First-principles data

Calculations on PaCuF₆ (R3̄) with r2SCAN+rVV10 yield a bulk modulus B_0 of 27 GPa.